Computed values

the gas-phase dissociative ionization e⁻ + ZrF4(PMe3) → ZrF3(PMe3)⁺ + F + 2 e⁻ was studied in ωB97M-V//ωB97X-D3(BJ) (remark: not checked against measurements), where its thermochemical onset at 0 K equals 12.19 eV.

A loss peak (mostly the antisymmetric N-H stretch of weakly hydrogen-bonded NH2 bonded to Si) in the infrared difference spectrum (after less before, reacting groups only, field normal to the surface, 20 cm-1 line width) of the step N-H* + MoF6 → N-MoF5* + HF on β-Si$_{3}$N$_{4}$(0001) with surface densities of 6.0 nm⁻² for NH$_{2}$ and 6.0 nm⁻² for NH (1.5 nm² cell) was studied in r2SCAN+rVV10 (remark: such values missed their lab check in r2SCAN+rVV10; the product may have lower forms), where its wave number (harmonic) equals 3600 1/cm.

Within HISS, an O vacancy in amorphous InGaZnO4 of low density (5.24 g/cm³) (remark: a learned potential made the glass; not checked against measurements) is found to have a standard deviation across samples of the thermodynamic (+2/0) transition level, each charge state at its most stable site of 0.17 eV.

Within HISS, O vacancy near the amorphous HfO$_{2}$/amorphous InGaZn$_{4}$O$_{7}$ interface (2.0 Å into the amorphous InGaZn4O7 from interface 2, at a site bonded to 1 Ga + 1 In + 2 Zn) (remark: one site in one model; shallow levels aren't counted; the defect moves or rebonds away from this site; includes a wider rearrangement of the stack; a lower structure may be missing) is found to have a charge state stable throughout the band gap of amorphous InGaZn$_{4}$O$_{7}$ of 2 e.